Calculated properties

| formula | system | theory | remark | energy of the molecular precursor state relative to the gas-phase molecule plus the empty glass [eV] |
|---|---|---|---|---|
| borophosphosilicate glass (Si$_{28}$B$_6$P$_4$O$_{75}$, B:P:Si = 3:2:14) | reaction B-O + H2S → B-SH + H-O of one molecule with one B-O bond, at one 1.36 Å bond picked for a low product, with the attacked B bonded to 3 O, and the leaving O to 1 B and 1 Si at an angle of 149° to the bond | rev-vdW-DF2 on r2SCAN+rVV10 geometries | not checked against measurements; the glass is a bond-switching model | -0.27 |